Computed values

Q: What does PET-OMAD-S (machine-learned potential) give for SrAg6Si2 [P4/mmm]?
A: The average volume per atom is 18 Å^3/atom.

Q: What does DFT-LDA give for AgCdPS4 [I-4] (remark: doubtful: it includes the strain energy of another functional's geometry)?
A: The enthalpy of formation is -0.4 eV atom⁻¹.